Calculated properties

| compound | system | method | remark | result |
|---|---|---|---|---|
| Al(N(CH₃)₂)(ads) → Al(ads) + N(CH₃)₂(ads) on Mo(321) | - | harmonic transition-state theory on optB88-vdW//rev-vdW-DF2 | the same calculation in rev-vdW-DF2 missed its lab check on barriers | log10(k_f/s⁻¹) at 200 °C 8.0; log10(k_f/s⁻¹) at 300 °C 8.9; log10(k_f/s⁻¹) at 400 °C 9.5; log10(k_rev/s⁻¹) at 300 °C, per site at unit coverages 4.6 |
| reaction Ru(C6H6)(tmm)* + O* → Ru(tmm)* + cyclo[CH(O)CHCHCHCHCH]* on Ru(0001) | tmm: trimethylenemethane | harmonic transition-state theory on optB88-vdW//rev-vdW-DF2 | the same calculation in rev-vdW-DF2 missed its lab check on barriers; only an estimate, as no saddle converged | lg(k_f/s⁻¹) at 200 °C, site-normalised, unit coverages -2.5; lg(k_f/s⁻¹) at 300 °C, site-normalised, unit coverages 0.0; lg(k_f/s⁻¹) at 400 °C, site-normalised, unit coverages 1.8; log10(k_rev/s⁻¹) at 300 °C, per site at unit coverages -10.5 |